Within optB88-vdW//r2SCAN+rVV10, the reaction C6H13S* + H2O → HexSH + OH* at a full inhibitor layer of hexanethiol (bound by HexSH → C6H13S* + ½ H2; 6.1 per nm²) on pristine W(110) (1.48 nm² cell) (remark: r2SCAN+rVV10 missed its lab check on layers' densities and losses; a higher saddle may lie on the way; an unconfirmed saddle; the reference surface relaxed to a lower form; the saddle may be that of another motion) is found to have an E_TS relative to the separated reactants of 0.70 eV.

the 8-formula-unit perovskite CaTiO3 cell containing 1 Y in place of Ti and 1 H on interstitial sites (lowest arrangement found, stress-free, space group P1, pseudocubic axes a ≤ b ≤ c, single domain at 0 K and fixed strain) was studied in PBEsol (remark: the same calculation in r2SCAN+rVV10 missed its lab check; the cell is polar, so this may be a frozen ferroelectric's response; r2SCAN+rVV10 overestimates undoped CaTiO3's permittivity), where its isotropic average of the static dielectric tensor equals 70.8, its ε_a(0) equals 62.7, its static dielectric constant along b equals 114 and its ε_c(0) equals 35.3.

Within ωB97M-V//ωB97X-D3(BJ), the encounter complex in the gas-phase protolytic reaction of Ga(C2H5)3 with N2H4 yielding Ga(NH2NH)(C2H5)2 and C2H6 (singlet) (remark: not checked against measurements) is found to have a 298 K enthalpy referenced to the isolated reactants of -78.9 kJ/mol.

Within rev-vdW-DF2, solid Ga2(C2H7N2)2(Me)4 (C2H7N2 has SMILES CN(C)[NH-]) (molecular crystal, space group P-1, 1 formula unit per primitive cell) (remark: this method missed its lab check on differences between like compounds; melting and decomposition are ignored; this method overstates metal-organics' vapor pressures, on average over tenfold; this functional's sublimation energies depend on the pseudopotentials) is found to have a log10(p_vap/Pa) at 25 °C of 0.3, a log10(p_vap/Pa) at 75 °C of 2.6, a log10(p_vap/Pa) at 125 °C of 4.4 and a temperature at which the vapour pressure of the solid reaches 1 Torr of 336 K.

Within r2SCAN+rVV10, the reaction NH3(g) → NH2* + H* (dissociative adsorption) at the two atoms of one dimer (bare Ge and bare Ge) on otherwise H-covered Si(001) with a (2×1) reconstruction (2.36 nm² cell) is found to have a d(N–Ge) at the TS (bond formed) of 1.96 Å, a d(H–Ge) at the TS (bond formed) of 1.76 Å, a R(N-H) in the transition-state geometry, bond broken of 1.52 Å and a lower bound on ν_imag at the transition state of 1236 cm⁻¹.

Within RPBE on rescaled rev-vdW-DF2 geometries, Rh(100) with one Rh atom 3.7 Å below the surface replaced by Si (remark: the same calculation in rev-vdW-DF2 missed its lab check on pure metals) is found to have a Si_Rh defect formation energy with chemical potentials from solid Si and solid Rh of -1.12 eV.

A platinum-for-hafnium substitution (Pt_Hf) in ordered Hf0.5Zr0.5O2 (space group No. 7) (net spin 1 μB at charge +1 and 0 μB at charge 0) was studied in HISS, where its total mass-weighted distortion ΔQ (+1/0) equals 3.01 amu^½ Å and its max. atomic displacement, +1/0 equals 0.19 Å.

layered hexagonal AlN doped with 16.7 cat% In, held flat (clamped to the wurtzite phase's (0001) plane at +1% biaxial strain, one quasi-random Al40In8N48 cell) was studied in r2SCAN (remark: not checked against measurements), where its lattice constant a equals 3.209 Å and its lattice parameter c equals 4.605 Å.

Interstitial oxygen (O_i) in beta-trisilicon tetranitride (net spin 0 μB at charge 0 and 1 μB at charge -1) was studied in r2SCAN (remark: one charge is never the lowest (negative U); this method missed its lab check), where its (1-/0) charge transition level above the VBM equals 1.71 eV and its (1-/0) charge transition level below the CBM equals 3.28 eV.

Interstitial titanium (Ti_i) in alpha-aluminum trifluoride was studied in DD-RSH-CAM (remark: a lower state may be missing; a charge may not be stable; this method missed its lab check), where its lowest charge state that is stable equals -3 e.

a freestanding ZnO thin film with (11-20) orientation and 3 cation layers derived from the wurtzite structure (P63mc) (bare) was studied in r2SCAN+rVV10 (remark: not checked against measurements; the k-mesh can miss a band edge), where its mean ionization potential (IP) of the top and bottom surfaces equals 6.14 eV, its E_ea averaged over the two sides equals 4.19 eV and its computed electronic band gap (counting any surface states) equals 1.95 eV.

Within r2SCAN+rVV10, the etch step (*Ge)(*GeH)2GeF + HF(g) + HF(g) → (*Ge)(*GeH)GeF2 + *GeH2 + HF(g) (HF breaking the Ge-Ge chain bond, with a second HF as the proton's relay) on hydrogen-terminated germanium (110) with one Ge-H bond per top-layer atom (1.36 nm² cell) is found to have a lower bound on the magnitude of the TS imaginary frequency of 877 cm⁻¹.

A Zn atom (with a share of the trapped electrons; neighbours O at 1.99, 2.02 and 2.29 Å; nearest metal Ga at 2.51 Å; 1.57 Å from the defect) at an O vacancy (charge 0; the missing O was bonded to 2 Ga and 1 Zn; nearest metals Zn at 1.6 Å, Ga at 1.6 Å, Ga at 2.7 Å, Zn at 3.7 Å and Ga at 3.7 Å) in non-crystalline Ga-Zn oxide of metal composition Ga:Zn = 1:1 was studied in r2SCAN (remark: a learned potential made the glass), where its increase in s-electron count within the atomic sphere relative to the same atom without the defect equals 0.07.

Within ωB97M-V//ωB97X-D3(BJ), the TeH⁺ + CF3 dissociation channel of isolated TeH(CF3)⁺ (remark: not checked against measurements) is found to have a 0 K dissociation energy of 2.03 eV.

Within harmonic transition-state theory on optB88-vdW//rev-vdW-DF2, the reaction H2O* + I* → HI* + OH* on Al-terminated Al3Ta(110) (remark: the same calculation in rev-vdW-DF2 missed its lab check on barriers; a lower minimum lies just before the saddle) is found to have a log10 of the forward rate constant in site⁻¹ s⁻¹ at 200 °C and unit coverages of 7.3, a log10 of the forward rate constant in site⁻¹ s⁻¹ at 300 °C and unit coverages of 8.0 and a log10 of the forward rate constant in site⁻¹ s⁻¹ at 400 °C and unit coverages of 8.5.

The reaction Mg(hfac)* + Hhfac(g) → Mg(hfac)2* + H* (on O) at a top Mg atom (originally bonded to 5 O) on bare MgO(100) surface (1.41 nm² cell) was studied in RPBE//r2SCAN+rVV10 (remark: not checked against measurements; a state may be metastable; crowded by its periodic images), where its energy of reaction for ligand uptake equals -0.50 eV.

An O atom (neighbours Ga at 1.84 Å (which has 4 O), In at 2.07 Å (4 O), In at 2.26 Å (7 O); 2.46 Å from the defect) at an O vacancy (charge +1; the missing O was bonded to 1 In, 1 Ga and 1 Zn; nearest metals Zn at 1.8 Å, In at 1.9 Å, Ga at 2.4 Å, Zn at 3.0 Å and In at 3.3 Å) in a-In–Ga–Zn–O with cation ratio In:Ga:Zn = 2:1:2 was studied in HSE06 on r2SCAN geometries (remark: not checked against measurements; a learned potential made the glass; this form is never the stable one in HSE06), where its ¹⁷O a_iso equals -53.2 MHz, its smallest-magnitude principal value of the ¹⁷O hyperfine tensor equals -40.6 MHz, its principal ¹⁷O hyperfine coupling constant of intermediate magnitude equals -40.9 MHz and its principal ¹⁷O HFCC (largest in magnitude) equals -78.2 MHz.

Within HSE06, interstitial magnesium (Mg_i) in carbon (space group No. 227) (remark: this charge state isn't settled) is found to have a minimum Mg–C interatomic distance in charge state -1 of 1.82 Å and a minimum Mg–C interatomic distance in charge state -2 of 1.81 Å.

Within PBEsol (partly with r2SCAN force constants) + T-matrix and Boltzmann transport, interstitial Mo in diamond cubic Si (space group Fd-3m) (neutral) (remark: the same calculation in r2SCAN missed its lab check; rough, as it's largely extrapolated to long waves; from a small supercell, whose images affect the defect strongly) is found to have a κ_lat(300 K) at a defect concentration of 1×10²¹ cm⁻³ of 21.1 W/(m K).

Within RPBE//rev-vdW-DF2, Mo(110) with adsorbed BCl2 (remark: the same calculation in rev-vdW-DF2 missed its lab check; some starts fell apart, so it may be short-lived) is found to have a ΔE_f (vs. HCl(g), BH3(g), H2(g)) of -2.33 eV.

the gas-phase reaction Al(CH3CH(CH3)O)(CH3)2 + HOSiH2OSiH2OH → Al(OSiH2OSiH2OH)(CH3CH(CH3)O)(CH3) + CH4 (second reactant: a molecular model of a pair of neighbouring silanols; surface modeled: silica) was studied in PBE0-D3(BJ)//ωB97X-D3(BJ) (remark: not checked against measurements; the new group bends back onto the metal, which a surface may not allow), where its ΔH_r(T = 298 K) equals -227.4 kJ/mol.

Within rev-vdW-DF2, an ordered monolayer of the thiol C12H26S (R-SH → RS* + H*, R = dodecyl, H* on a surface anion) on WO3(001) (monoclinic, clean surface) (3.69 molecules per nm², 2 per cell) (remark: this kind of calculation missed its lab check; such tilts were far too large; protons moved, so the layer isn't quite the equation's product) is found to have an average tail tilt angle from the surface normal of 49 degrees.

Within r2SCAN, an O atom (bonded to 2 Ga and 1 Zn; 2.61 Å from the defect) at an O vacancy (charge 0; the missing O was bonded to 1 In and 2 Ga; nearest metals Ga at 1.3 Å, Ga at 1.7 Å, In at 2.5 Å, Ga at 3.1 Å and Ga at 3.4 Å) in amorphous In-Ga-Zn oxide (In:Ga:Zn = 1:4:1) (remark: not checked against measurements; a learned potential made the glass; with the core hole its sign may differ) is found to have an initial-state O 1s core-level binding energy shift relative to the O average in the defect-free film of -0.19 eV and an initial-state O 1s core-level binding energy shift relative to the same atom in the defect-free structure of -0.21 eV.

Within r2SCAN with semicore states, an O atom (bonded to 4 In at 2.08 to 2.50 Å) in non-crystalline In-Zn oxide of metal composition In:Zn = 5:1 (defect-free, quenched sample 1) (remark: such values missed their lab check; a learned potential made the glass) is found to have a ¹⁷O NMR quadrupolar coupling parameter C_Q of 2.87 MHz.